First-principles data

Q: What does RPBE give for a single Ru adatom on Cu(100) with a quarter monolayer of N (remark: the same calculation in r2SCAN+rVV10 missed its lab check on metal adatoms; the added element's arrangement is assumed)?
A: The adatom binding energy relative to the free atom (negative = bound) is -4.396 eV.

Q: What does RPBE give for the Mo monomer on Ta(110) with a quarter of the first-layer atoms replaced by Sn (remark: the same calculation in r2SCAN+rVV10 missed its lab check on metal adatoms; the added element's arrangement is assumed)?
A: The adatom binding energy relative to the free atom (negative = bound) is -4.024 eV.

Task: estimate the r2SCAN+rVV10 result for a single Mo adatom on Mo(110) under 1.5% of biaxial tension (remark: this method missed its lab check on metal adatoms).
Answer: adatom binding energy relative to the free atom (negative = bound) -4.879 eV

Task: estimate the RPBE result for a single Cu adatom on one layer of pseudomorphic Al on Ru(0001) (remark: the same calculation in r2SCAN+rVV10 missed its lab check on metal adatoms; the added element's arrangement is assumed).
Answer: adatom binding energy relative to the free atom (negative = bound) -2.440 eV

Task: estimate the r2SCAN+rVV10 result for a single Al adatom on monolayer MoS2 under 1.5% of biaxial tension (remark: this method missed its lab check on metal adatoms; may depend on the cell and k-mesh).
Answer: adatom binding energy relative to the free atom (negative = bound) -1.762 eV

Task: estimate the DFT-PBEsol result for a single Mo adatom on monolayer MoSe2 (remark: the same calculation in r2SCAN+rVV10 missed its lab check on metal adatoms; functionals disagree on its spin).
Answer: adatom binding energy relative to the free atom (negative = bound) -1.451 eV

Task: estimate the r2SCAN+rVV10 result for a single tungsten adatom on tungsten (110) with silicon on a quarter of the top-layer lattice sites (remark: this method missed its lab check on metal adatoms; the added element's arrangement is assumed).
Answer: adatom binding energy relative to the free atom (negative = bound) -6.481 eV

Q: What does r2SCAN+rVV10 give for a single Mo adatom on diamond(111), with one H on each top C atom (remark: this method missed its lab check on metal adatoms; the adatom is metastable, as it's lower once it enters or rearranges the surface; it has partly or wholly broken a bond of the surface)?
A: The adatom binding energy relative to the free atom (negative = bound) is -0.347 eV.